Computed values

formula	space group	case	method	result
RuPd5GeSi2	Amm2	(110) surface, 6.9 Å film	r2SCAN-L	electronic density of states near the Fermi level (within about 0.2 eV) 0.485 states/eV per atom
Ti3Fe4Ga	P4/mmm	(110) surface, 10.3 Å film	SOGGA	electronic density of states near the Fermi level (within about 0.2 eV) 0.862 states/eV per atom; near-E_F spin polarization -45.23 %; max. atomic spin moment m_s 1.606 μB
rhodium metal	-	(0001) thin film, ≈13 Å thick, Rh → Ni substitution at the outermost Rh sites	HSE06	electronic density of states near the Fermi level (within about 0.2 eV) 0.506 states/eV per atom; near-E_F spin polarization -37.29 %; max. atomic spin moment m_s 1.422 μB
Ca4Au2Ge	#166	-	PBEsol	electronic density of states near the Fermi level (within about 0.2 eV) 0.329 states/eV per atom